Computed values

non-crystalline SiO<sub>2</sub> with 4.1 surface OH groups per square nanometer, reaction O-H* + HfCl4 → O-HfCl3* + HCl at a full inhibitor layer of 1,3-diisopropylimidazol-2-ylidene (bound by IiPr + H* → C9H17N2*; 0.7 per nm²), surface cell area 1.45 nm², p = 10 Pa
functional: transition-state theory on rev-vdW-DF2//r2SCAN+rVV10
remark: not checked against measurements; one patch of a glass that a learned potential made; the slab has a lower form; with estimated vibrations
base-10 logarithm of the per-site net rate in s⁻¹ at 150 °C, assuming no competing reactions: 0.4
base-10 logarithm of the per-site net rate in s⁻¹ at 250 °C, assuming no competing reactions: 2.8
base-10 logarithm of the per-site net rate in s⁻¹ at 350 °C, assuming no competing reactions: 3.9